Computed values

a free-standing (001) film of 6 cation layers cut from polar orthorhombic (Pca21) ZrO2, polar axis c, with 2 × (O added as a peroxide) on each face per 27 Å² cell, faces named by its polarization as cut by r2SCAN on r2SCAN+rVV10 geometries (remark: not checked against measurements) → energy of the crystal that it was cut from relative to the bulk monoclinic (P21/c) phase 50.0 meV per cation
vacuum-separated HfO2 (011) slab containing 8 cation planes and constructed from the non-centrosymmetric orthorhombic structure (space group Pca2_1), polarization along c, fluorine substituted for oxygen 2:1 on both surfaces, 1 O replaced per surface per 37 Å² cell by one-shot HSE06 on r2SCAN+rVV10 orbitals and geometries (remark: not checked against measurements) → energy of the crystal that it was cut from relative to the bulk monoclinic (P21/c) phase 71.9 meV per cation
vacuum-separated Hf0.5Zr0.5O2 (001) slab containing 6 cation planes and constructed from the non-centrosymmetric orthorhombic structure (space group Pca2_1), polar direction c, Hf/Zr/Hf/Zr plane sequence, 1×2 slab cell, O²⁻ addition (positive face) and removal (negative face), 1 of each per 53 Å² cell by HSE06 on r2SCAN+rVV10 geometries (remark: not checked against measurements) → energy of the crystal that it was cut from relative to the bulk monoclinic (P21/c) phase 67.1 meV per cation